amorphous InGaZnO4 generated with a cooling rate of 270 K/ps, Zn atom (bonded to 4 O; 3.30 Å from the defect) at an O vacancy holding one H (charge +1; as H on metal; the missing O was bonded to 2 In and 1 Ga; nearest metals Ga at 1.9 Å, In at 2.3 Å, In at 2.6 Å, Zn at 2.8 Å and In at 3.1 Å) by LAK on r2SCAN geometries (remark: such values missed their lab check; a learned potential made the glass) -> ⁶⁷Zn NMR quadrupolar coupling parameter C_Q 44.3 MHz